Simulation summary

Task: estimate the DFT (PBEsol) result for tetragonal ZrTmSb [I4/mmm].
Answer: D(E) averaged from about 0.2 eV below to about 0.2 eV above EF 3.891 states/eV per atom, near-EF spin polarization -76.12 % and maximum local spin moment 1.284 Bohr magnetons